ωB97X-D3(BJ) gives gaseous B(SiH3)⁻ (doublet, anion of: (silyl)boron) a d(B–Si) of 2.060 angstrom.